First-principles data

r²SCAN gives the (10-11) AgPbTm surface in P-62m a surface energy of 1.0 J m-2.

GGA-PBEsol predicts that the (20-21) GaHf$_{3}$N$_{2}$ surface in P6$_{3}$/mmc has a surface energy of 1.9 J m-2.

r²SCAN gives the (100) surface of Zr2CdAl in P4/mmm a surface energy of 1.6 J m-2.

r²SCAN gives the (110) surface of Sr23Hf4OsO32 in Cmmm a surface energy of 0.6 J m-2.

r²SCAN predicts that the (10-10) CaO$_{4}$Sn$_{3}$ surface in P-62c has a surface energy of 0.3 J m-2.

r²SCAN predicts that the (11-20) AsNaSr surface in P-62m (remark: may be polar) has a surface energy of 0.7 J m-2.

r²SCAN predicts that the (101) surface of Lu7Bi8HfO32 in I4 has a surface energy of 1.2 J m-2.

r²SCAN predicts that the (110) Mg$_{3}$S$_{4}$Zn surface in P-43m has a surface energy of 0.6 J m-2.

r²SCAN gives the (011) surface of CsCuZrSe3 in Cmcm a surface energy of 0.4 J m-2.

r2SCAN+rVV10 predicts that the (311) Heusler alloy GeRu$_{2}$Ti surface has a surface energy of 3.2 J m-2.

r²SCAN gives the (10-17) surface of BiAl(BO3)2 in R-3 a surface energy of 0.8 J m-2.

r²SCAN predicts that the (001) As$_{4}$CdGeIn$_{2}$ surface in I-4 has a surface energy of 0.8 J m-2.

r²SCAN predicts that the (110) Co$_{7}$MnPd$_{24}$ surface in Pm-3m has a surface energy of 1.8 J m-2.

r2SCAN+U+rVV10 gives the (101) surface of Ni4Nb2O9 in Pbcn a surface energy of 1.6 J m-2.

r²SCAN gives the (10-10) CoRe$_{3}$ surface in P6$_{3}$/mmc a surface energy of 3.0 J m-2.

r²SCAN gives the (150) In$_{3}$Nd$_{2}$Rh$_{4}$ surface in Cmce a surface energy of 1.4 J m-2.